α-cristobalite SiO2(101) with 4.9 single silanols per nm², surface O atom (bonded to H, and to Ga of the adsorbate; accepting an H bond from O; 1.2 Å above the adsorbate-free surface's top heavy atom) beside reacted GaMe (split into GaHO (with OH from the slab, with no bond to the surface) and CH3 (on Si)), coverage 0.61 per nm² by PBEsol ΔSCF on r2SCAN+rVV10 geometries (remark: its lab check passed, but had no case like this; other products may be lower) => O 1s binding energy (referenced to the vacuum level of the adsorbate-free surface, calibrated to one measured line) 537.00 eV, binding energy offset of the oxygen 1s photoemission peak from the substrate's own peak -0.94 eV